Simulation summary

When K2CdCl3F (Immm, orthorhombic) is calculated with r2SCAN+rVV10, the fluorine 2p occupation number per atom is 5.8 and the mean energy of the filled fluorine 2p states measured from the valence band edge is -2.09 eV.

We ran r2SCAN+rVV10 on Ba3Ga2Sb4 (C2/m, monoclinic) and found that its total DOS at the Fermi energy calculated with SOC is 0.14 per eV per atom.

When Ho7Au2Te2 (C2/m, monoclinic) is calculated with r2SCAN, the imaginary dielectric function ε_2 (interband only) at 3 eV is 6.9 and the imaginary dielectric function ε_2 (interband only) at 5 eV is 8.0.

We ran r2SCAN on Ca2AuGe (P4/mmm, tetragonal) and found that its unscreened Drude plasma frequency ħω_p is 4.51 eV, its minimum unscreened plasma energy over polarizations is 3.49 eV, its energy of the lowest-lying plasmon is 11.75 eV, its −ε_1/ε_2 at 633 nm is 1.2, its opaque-surface solar absorptance α_sol is 33 % and its visible light transmission (VLT) through a 10 nm film is 44 %.

When Co2TiGa (Fm-3m) is calculated with r2SCAN, the shortest Co–Ga distance is 2.52 angstrom and the shortest Co–Ti distance is 2.52 angstrom.

We ran r2SCAN on Sr4Nb2O9 (P63/m, hexagonal) and found that its B_0 is 94 GPa.

When Ba2Zr2O5 (Imma, orthorhombic) is calculated with r2SCAN, the N_5d(E_F) of Ba in states/(eV·Ba atom) is 0.047, the N_4d(E_F) of Zr in states/(eV·Zr atom) is 0.14 and the N_2p(E_F) of O in states/(eV·O atom) is 0.003.

We ran r2SCAN+rVV10 on Cs3BS3 (P21/c) and found that its shortest B–S distance is 1.83 angstrom, its shortest Cs–B distance is 3.34 angstrom and its shortest Cs–S distance is 3.41 angstrom.